compound, system, method, remark, E_vac − E_VBM [eV]
HfSSe, "sheet, -0.8% uniaxial strain along a shortest lattice vector", hybrid DFT (HSE06), -, 6.14
HfZrSn2S8, nanosheet, DFT (r2SCAN), -, 6.85
WMoSe4, nanosheet, DFT-LDA, -, 5.33
PtSSe, sheet, DFT (PBE), -, 5.88
gold(I) sulfate, nanosheet, PBE+D3(BJ)-ATM, -, 5.84
BiSbTe3, "nanosheet, ε_biax = +1.5% in plane", DFT (PBE), -, 5.21
CdSnI4, "sheet, on the lattice of PbSnI4", hybrid DFT (HSE06), -, 6.57
GaTe, "sheet, +2% uniaxial strain in its plane, at right angles to a shortest lattice vector", DFT (PBEsol), -, 5.32
WMoS4, "nanosheet, in-plane uniaxial ε = +2%, ⊥ shortest lattice translation, other dimensions kept constant", vdW-DF-cx, -, 5.87
TiSn2S6, "nanosheet, ε_biax = -1.5% in plane", DFT (PBEsol), -, 6.24
MoSSe, nanosheet, DFT-LDA, -, 5.65
lead(II) selenide, "nanosheet, ε_biax = +2.4% in plane", DFT (PBE), -, 4.61
Zr2TiS3Se3, nanosheet, hybrid DFT (HSE06), doubtful, 6.17
GeSb2SeTe3, sheet, r²SCAN+rVV10, doubtful, 4.82
Bi2InSbSe6, sheet, HSE06@PBE, doubtful, 5.78
SnPtSe4, "nanosheet, ε_biax = +2% in plane", DFT (r2SCAN), -, 5.89